DFT results

TiO2 (titanium dioxide) in P42/nmc
functional: PW91
theoretical band gap: 2.54 eV
experiment: TiO2 (anatase, I41/amd): band gap 3.2 eV

PbSi2C3 in Imm2
functional: WC
hole mass (harmonic mean over directions): 0.829 m_e